Simulation summary

tetragonal NbRu2Ni in P4/mmm by MACE-MPA-0 (machine-learned potential) → G_VRH 102.8 GPa, Young's modulus E in the Hill approximation 272.2 GPa, c11 361.2 GPa, c12 198.4 GPa, c13 211.9 GPa, c33 347.6 GPa